Calculated properties

When Mg2Ge2P3As (Pm) is calculated with r2SCAN0, the cell volume per atom is 22.5 Å³ per atom. We ran SevenNet-0 (machine-learned potential) on Zn6TiO8 (Fm-3m) and found that its Voigt–Reuss–Hill shear modulus is 35.62 GPa, its Hill-averaged Young's modulus is 98.59 GPa, its C11 is 167.5 GPa, its C12 is 128.9 GPa, its C44 is 53.59 GPa and its Poisson's ratio from the Hill-averaged bulk and shear moduli is 0.384. When CaTiSeO6 (P312) is calculated with SevenNet-l3i5 (machine-learned potential), the softest optical mode frequency at q = 0 (negative if unstable) is 107.3 1/cm. When CoRh2Pd2 (I4/mmm) is calculated with MACE-MPA-0 (machine-learned potential), the Voigt–Reuss–Hill shear modulus is 87.68 GPa, the Hill-averaged Young's modulus is 229.8 GPa, the C11 is 354.8 GPa, the C12 is 93.33 GPa, the C13 is 164.1 GPa and the C33 is 267.7 GPa. We ran PBEsol on L12 TiAl3 (Pm-3m) (-1.5% biaxial strain in the (001) plane) and found that its near-Fermi-level density of states (DOS, window half-width ≈ 0.2 eV) is 0.585 states/eV per atom, its Fermi-surface average of vF is 5.188 10⁵ m/s, its energy relative to the unstrained structure is 5.531 meV per atom and its average in-plane normal stress (+ tensile, − compressive) is -3.623 GPa. We ran HSE06 on Mg5HgSSe5 (R3) and found that its calculated electronic band gap is 2.79 eV. When C2H7NS (Cc) is calculated with HSE06, the electron effective mass m* is 1.16 m0. We ran r2SCAN on LuTaSe4 (P2/c) and found that its D_calc is 7.576 g cm⁻³, its ⟨dNN⟩ is 2.564 angstrom, its lattice parameter a is 6.473 angstrom, its unit-cell edge length b is 6.946 angstrom, its lattice parameter c is 6.726 angstrom and its lattice parameter β (conventional cell) is 103.1 °. When ScCu2GeP (I4mm) is calculated with PBEsol, the D_calc is 6.285 g cm⁻³, the ⟨dNN⟩ is 2.430 angstrom, the lattice parameter a is 3.744 angstrom, the lattice parameter c is 10.39 angstrom and the Sc-site bond length averaged over the 16 nearest neighbours is 3.048 angstrom. We ran PBEsol on Mg3SnSe2Te2 (P4/mmm) and found that its cell volume per atom is 24.9 Å³ per atom. We ran r2SCAN on Mn2NiMoO6 (R3) (at 2 GPa) (remark: doubtful) and found that its total magnetic moment per atom is 0.80 μ_B/atom. We ran PET-OMAD-S (machine-learned potential) on AgScSiSe4 (I-4) and found that its softest optical mode frequency at q = 0 (negative if unstable) is 38.95 1/cm. When a free-standing 2D crystal of CrOCl (+1% uniaxial strain in its plane, at right angles to a shortest lattice vector) is calculated with PBEsol, the maximum site-projected spin moment is 2.405 μ_B, the energy relative to the unstrained structure is 1.095 meV per atom and the uniaxial membrane stress (negative in compression) is 1.797 N/m. When B2 IrAl (+1.5% biaxial strain in the (111) plane) is calculated with SCAN+rVV10 (remark: doubtful), the near-Fermi-level density of states (DOS, window half-width ≈ 0.2 eV) is 0.256 states/eV per atom and the Fermi-surface average of vF is 4.226 10⁵ m/s. We ran OFR2 on Sc2Ti2O7 (Fd-3m) (at 8 GPa) and found that its calculated smallest direct gap is 2.385 eV. We ran LDA on Ba3Pb2Nb4O15 (P3m1) (remark: doubtful: it includes the strain energy of another functional's geometry) and found that its ΔHf is -2.94 eV/atom. When KNiRhCl6 (P-31c) is calculated with PET-OMat-S (machine-learned potential), the Voigt–Reuss–Hill shear modulus is 10.63 GPa, the Hill-averaged Young's modulus is 27.38 GPa, the largest normal-mode wavenumber at the simulation cell's Brillouin-zone center is 314.0 1/cm, the total-energy difference E − E(ordered P312) is 0.009 meV per atom, the Poisson's ratio from the Hill-averaged bulk and shear moduli is 0.288 and the longitudinal acoustic velocity (polycrystalline average) is 3.507 km s⁻¹. When Cd2HgSeTe2 (Imm2) (on the lattice of Pb2HgSeTe2) is calculated with vdW-DF-cx (remark: doubtful: a control may not isolate what it is meant to, or may not be quite as described), the near-Fermi-level density of states (DOS, window half-width ≈ 0.2 eV) is 0.548 states/eV per atom. When Y2Fe3RuGe4 (C222) is calculated with r2SCAN, the near-Fermi-level density of states (DOS, window half-width ≈ 0.2 eV) is 0.656 states/eV per atom, the spin polarization near the Fermi level is -33.10 % and the maximum site-projected spin moment is 2.159 μ_B. We ran PBEsol on SrLa2PbO6 (R-3) and found that its static dielectric constant κ is 18.0. We ran PBEsol on CaZn5O6 (P3m1) and found that its hole effective mass (harmonic mean over directions) is 0.784 m0. We ran PET-OMat-S (machine-learned potential) on Pt4Ge (P-1) (remark: without LO-TO splitting) and found that its top zone-centre optical mode is 221 1/cm. We ran PBEsol on LiIrS2 (P-3m1) and found that its hole effective mass (harmonic mean over directions) is 0.723 m0, its Voigt–Reuss–Hill shear modulus is 45.59 GPa, its Hill-averaged Young's modulus is 115.0 GPa, its C11 is 206.7 GPa and its C12 is 68.82 GPa. When HfCrNb2C4 (C2/m) (spins alternating (010) planes) is calculated with PBEsol, the cell volume per atom is 10.7 Å³ per atom.